First-principles data

Compound & Space group & Functional & Result \\
\hline
La$_5$S$_4$Sb & Immm & r2SCAN+rVV10 & mean Bader atomic volume of lanthanum 23.1 Å³; mean Bader atomic volume of antimony 39.3 Å³; mean Bader atomic volume of sulfur 29.2 Å³ \\
Ge$_4$IrLa$_2$Rh$_3$ & P$\bar{4}$m2 & r2SCAN & real part of the relative permittivity at 633 nm -1.0; imaginary permittivity ε″ at 633 nm 14 \\
La2Te4SO14 & P-1 & r2SCAN & mean Bader atomic volume of lanthanum 17.8 Å³; mean Bader atomic volume of tellurium 19.3 Å³; mean Bader atomic volume of sulfur 3.5 Å³; mean Bader atomic volume of oxygen 15.2 Å³ \\
CaSi$_3$Sr$_4$ & I4/mcm & r2SCAN & interband part of Im ε(ω) at a photon energy of 0.5 eV 3.1; interband part of Im ε(ω) at a photon energy of 0.75 eV 6.9; interband part of Im ε(ω) at a photon energy of 1 eV 7.7; interband part of Im ε(ω) at a photon energy of 1.25 eV 7.6; interband part of Im ε(ω) at a photon energy of 1.5 eV 10; interband part of Im ε(ω) at a photon energy of 2 eV 13 \\
AsOY$_2$ & R$\bar{3}$m & r2SCAN & reflectivity at 450 nm 30 %; reflectivity at 550 nm 29 %; reflectivity at 633 nm 33 %; reflectivity at 650 nm 32 % \\
GdCuSb2 & P4/nmm & r2SCAN & average volume per atom 23.1 Å³/atom \\
BaPaSe$_4$Tl$_2$ & P2/m & r2SCAN+rVV10 & Pa magnetic moment 0.87 Bohr magnetons \\
Mg$_3$N$_6$Ti$_2$Zr & C2/m & r2SCAN & V$_{zz}$(Zr) 2.56 ×10²¹ V/m²; EFG asymmetry parameter η at the Zr site 0.17; abs(C$_Q$) for Zr 10.9 MHz; highest ν$_{NQR}$(Zr) 3.25 MHz; V$_{zz}$(Ti) -0.21 ×10²¹ V/m²; EFG asymmetry parameter η at the Ti site 0.26 \\